{"formula": "ZrB₂", "sg": "P6/mmm", "case": "palladium atom occupying a zirconium lattice site (PdZr), chemical potentials bounded by the elemental phases or spontaneous vacancy formation, competing compounds not considered", "xc": "r2SCAN", "remark": "not checked against measurements; may not be converged with the cell's size", "solution energy (Zr-rich, Pd from bulk Pd) [eV]": 5.08, "solution energy (B-rich, Pd from bulk Pd) [eV]": 1.88}
{"formula": "Ni2Si", "sg": "Pnma", "case": "Al on Ni's site, the lowest of the inequivalent sites", "xc": "r2SCAN", "remark": "not checked against measurements", "solution energy (against bulk Al and bulk Ni) [eV]": 0.75}
{"formula": "Nb₄N₃", "sg": "I4/mmm", "case": "magnesium atom occupying a niobium lattice site (MgNb), energetically preferred site among the inequivalent ones", "xc": "optB86b-vdW on r²SCAN geometries", "remark": "not checked against measurements", "solution energy (against bulk Mg and bulk Nb) [eV]": 0.34}
{"formula": "Mo₃Al", "sg": "Pm3̄n", "case": "lanthanum atom occupying an aluminum lattice site (LaAl), chemical potentials bounded by the elemental phases or spontaneous vacancy formation, competing compounds not considered", "xc": "RPBE on r²SCAN geometries", "remark": "not checked against measurements", "solution energy (Mo-rich, La from bulk La) [eV]": 4.37, "solution energy (Al-rich, La from bulk La) [eV]": 5.29}
{"formula": "Mo₃Si", "sg": "Pm3̄n", "case": "gallium atom occupying a molybdenum lattice site (GaMo)", "xc": "PBEsol on r²SCAN geometries", "remark": "not checked against measurements", "solution energy (against bulk Ga and bulk Mo) [eV]": 1.73}
{"formula": "Ti₂AlC", "sg": "P6₃/mmc", "case": "interstitial argon atom (Arᵢ), lowest-energy site, Ar coordinated by 2 Ti and 3 Al, host Al atoms pushed off their lattice sites, referenced to Ar gas", "xc": "r2SCAN", "remark": "not checked against measurements", "solution energy (without zero-point energy) [eV]": 5.82, "solution energy (with zero-point energy) [eV]": 5.86}
{"formula": "TaN", "sg": "P6̄2m", "case": "copper atom occupying a nitrogen lattice site (CuN)", "xc": "RPBE on r²SCAN geometries", "remark": "not checked against measurements; may not be converged with the cell's size", "solution energy (against bulk Cu and N2) [eV]": 6.56}
{"formula": "TaSi2", "sg": "P6222", "case": "Zr on Ta's site, rich limits set by the pure elements or spontaneous vacancies, ignoring other compounds", "xc": "r2SCAN", "remark": "not checked against measurements", "solution energy (Ta-rich, Zr from bulk Zr) [eV]": -0.08, "solution energy (Si-rich, Zr from bulk Zr) [eV]": -1.46}
{"formula": "RuAl", "sg": "Pm3̄m", "case": "cadmium atom occupying a ruthenium lattice site (CdRu), chemical potentials bounded by the elemental phases or spontaneous vacancy formation, competing compounds not considered", "xc": "RPBE on r²SCAN geometries", "remark": "not checked against measurements", "solution energy (Ru-rich, Cd from bulk Cd) [eV]": 1.15, "solution energy (Al-rich, Cd from bulk Cd) [eV]": -0.12}
{"formula": "IrSi", "sg": "Pnma", "case": "osmium atom occupying an iridium lattice site (OsIr)", "xc": "PBEsol on r²SCAN geometries", "remark": "not checked against measurements", "solution energy (against bulk Os and bulk Ir) [eV]": 0.89}
{"formula": "TaB₂", "sg": "P6/mmm", "case": "bound Cl–vacancy pair, with the vacancy on the Ta site,, Cl neighbouring 10 B and 2 Ta, vacancy creation included, Cl from HCl precursor giving off H₂, Ta removed to its elemental phase", "xc": "RPBE on rescaled r²SCAN geometries", "remark": "not checked against measurements; the real crystal is probably full of vacancies, unlike this ideal one", "solution energy (without zero-point energy) [eV]": 7.74, "solution energy (with zero-point energy from r2SCAN) [eV]": 7.75}
{"formula": "TiSi", "sg": "Pnma", "case": "gallium atom occupying a silicon lattice site (GaSi)", "xc": "PBEsol on r²SCAN geometries", "remark": "not checked against measurements", "solution energy (against bulk Ga and bulk Si) [eV]": 0.66}
{"formula": "RhSi", "sg": "Pnma", "case": "interstitial nickel atom (Niᵢ)", "xc": "RPBE on r²SCAN geometries", "remark": "not checked against measurements", "solution energy (against bulk Ni) [eV]": 1.23}
{"formula": "Ni interstitial in a-As₂Se₃", "case": "q = +2 e, Fermi level in mid-gap, arithmetic mean over the global-minimum sites of the cells", "xc": "DD-PBE0 on r²SCAN geometries", "remark": "not checked against measurements; a learned potential made the glass; the guest binds to a flaw of the glass in some cells", "solution energy (against a free Ni atom) [eV]": -3.31}
{"formula": "Ta2C", "sg": "P-3m1", "case": "Sn on Ta's site, rich limits set by the pure elements or spontaneous vacancies, ignoring other compounds", "xc": "PBEsol on r²SCAN geometries", "remark": "not checked against measurements", "solution energy (Ta-rich, Sn from bulk Sn) [eV]": 3.25, "solution energy (C-rich, Sn from bulk Sn) [eV]": 2.25}
{"formula": "NbN", "sg": "P-6m2", "case": "Ag on Nb's site, rich limits set by the pure elements or spontaneous vacancies, ignoring other compounds", "xc": "optB86b-vdW on r²SCAN geometries", "remark": "not checked against measurements", "solution energy (Nb-rich, Ag from bulk Ag) [eV]": 4.94, "solution energy (N-rich, Ag from bulk Ag) [eV]": 2.27}
{"formula": "PtAl₂", "sg": "Fm3̄m", "case": "lanthanum atom occupying an aluminum lattice site (LaAl), chemical potentials bounded by the elemental phases or spontaneous vacancy formation, competing compounds not considered", "xc": "PBEsol on r²SCAN geometries", "remark": "not checked against measurements; may not be converged with the cell's size", "solution energy (Pt-rich, La from bulk La) [eV]": 0.14, "solution energy (Al-rich, La from bulk La) [eV]": 1.44}
{"formula": "Ru₂Al₃", "sg": "I4/mmm", "case": "gallium atom occupying a ruthenium lattice site (GaRu)", "xc": "r2SCAN", "remark": "not checked against measurements", "solution energy (against bulk Ga and bulk Ru) [eV]": 1.81}
{"formula": "Mo₂C", "sg": "Pbcn", "case": "interstitial boron atom (Bᵢ), lowest-energy site, B coordinated by 6 Mo and 2 C, B from B₂H₆ with H₂ as by-product", "xc": "RPBE on rescaled r²SCAN geometries", "remark": "not checked against measurements", "solution energy (without zero-point energy) [eV]": 0.81, "solution energy (with zero-point energy from r2SCAN) [eV]": 0.51}
{"formula": "amorphous As2Se3", "case": "one CH4 molecule, at one cell's lowest site, centred 2.63 Å from the nearest atom of the undisturbed glass, closest contact H to Se 2.70 Å", "xc": "rev-vdW-DF2 on r²SCAN+rVV10 geometries", "remark": "not checked against measurements; a learned potential made the glass", "solution energy (from the free gas, negative if bound) [eV]": 0.01}
{"formula": "TaC", "sg": "Fm3̄m", "case": "chromium atom occupying a tantalum lattice site (CrTa), chemical potentials bounded by the elemental phases or spontaneous vacancy formation, competing compounds not considered", "xc": "PBEsol on r²SCAN geometries", "remark": "not checked against measurements", "solution energy (Ta-rich, Cr from bulk Cr) [eV]": 0.94, "solution energy (C-rich, Cr from bulk Cr) [eV]": 0.51}
{"formula": "WC", "sg": "P6̄m2", "case": "gallium atom occupying a tungsten lattice site (GaW), chemical potentials bounded by the elemental phases or spontaneous vacancy formation, competing compounds not considered", "xc": "PBEsol on r²SCAN geometries", "remark": "not checked against measurements", "solution energy (W-rich, Ga from bulk Ga) [eV]": 4.79, "solution energy (C-rich, Ga from bulk Ga) [eV]": 4.29}
{"formula": "NiSi₂", "sg": "Fm3̄m", "case": "interstitial antimony atom (Sbᵢ)", "xc": "PBEsol on r²SCAN geometries", "remark": "not checked against measurements; it pushes an atom of Si off its site", "solution energy (against bulk Sb) [eV]": 5.54}
{"formula": "V₂N", "sg": "P3̄1m", "case": "zinc atom occupying a vanadium lattice site (Zn_V)", "xc": "r2SCAN", "remark": "not checked against measurements", "solution energy (against bulk Zn and bulk V) [eV]": 2.66}
{"formula": "RuTi", "sg": "Pm-3m", "case": "La on Ru's site, rich limits set by the pure elements or spontaneous vacancies, ignoring other compounds", "xc": "optB86b-vdW on r²SCAN geometries", "remark": "not checked against measurements; may not be converged with the cell's size", "solution energy (Ru-rich, La from bulk La) [eV]": 5.37, "solution energy (Ti-rich, La from bulk La) [eV]": 3.84}
{"formula": "VN", "sg": "P6̄m2", "case": "gallium atom occupying a vanadium lattice site (Ga_V)", "xc": "r2SCAN", "remark": "not checked against measurements", "solution energy (against bulk Ga and bulk V) [eV]": 4.87}
{"formula": "Sb interstitial in a-Ru₇₂B₂₈", "case": "relaxed from the largest voids, site-averaged", "xc": "RPBE on r²SCAN geometries", "remark": "not checked against measurements; a learned potential made the glass", "solution energy (against bulk Sb) [eV]": 1.21}
{"formula": "Ta2N", "sg": "P-31m", "case": "Fe on N's site, the lowest of the inequivalent sites", "xc": "PBEsol on r²SCAN geometries", "remark": "not checked against measurements", "solution energy (against bulk Fe and N2) [eV]": 6.26}
{"formula": "Co", "sg": "Fm3̄m", "case": "interstitial phosphorus atom (Pᵢ), FM, most stable site, μ_P from P2 gas", "xc": "r²SCAN on rescaled RPBE geometries", "remark": "not checked against measurements; this functional tends to overestimate metals' moments", "solution energy (without zero-point energy) [eV]": 1.73, "solution energy (with zero-point energy from RPBE) [eV]": 1.79}
{"formula": "NbB2", "sg": "P6/mmm", "case": "Ca on Nb's site", "xc": "optB86b-vdW on r²SCAN geometries", "remark": "not checked against measurements", "solution energy (against bulk Ca and bulk Nb) [eV]": 0.73}
{"formula": "AuAl₂", "sg": "Fm3̄m", "case": "platinum atom occupying a gold lattice site (PtAu), chemical potentials bounded by the elemental phases or spontaneous vacancy formation, competing compounds not considered", "xc": "r2SCAN", "remark": "not checked against measurements", "solution energy (Au-rich, Pt from bulk Pt) [eV]": -1.58, "solution energy (Al-rich, Pt from bulk Pt) [eV]": -3.03}
{"formula": "TiAl3", "sg": "I4/mmm", "case": "He trapped at a vacancy of Ti, He next to 12 Al, including the vacancy's formation, He taken from He gas, removed Ti referred to the pure element", "xc": "RPBE on rescaled r²SCAN geometries", "remark": "not checked against measurements", "solution energy (without zero-point energy) [eV]": 3.40, "solution energy (with zero-point energy from r2SCAN) [eV]": 3.48}